| crystal | space group | functional | remark | me* [m_0] |
|---|---|---|---|---|
| Cs₄KCuO₂Se | P4/mmm | r²SCAN+D4 | - | 0.52 |
| BeCd₂Se₃ | P3m1 | AM05 | - | 0.11 |
| ScSb₂S₄Br | C2/m | r²SCAN | doubtful | 0.47 |
| K₂Na₂SeTe | P4mm | MS-PBEl | - | 0.28 |
| ZnSnPAs | R3m | r²SCAN+D3(BJ)-ATM | doubtful: the gap is so narrow that the bands may be inverted | 0.06 |
| Ca₂Na₂SeTeF₂ | P4mm | DFT-LDA | - | 0.31 |
| Be₂Si₂PAs₃ | C2 | r²SCAN+D4 | - | 0.38 |
| In₃GaS₂Se₄ | Cm | r²SCAN | - | 0.25 |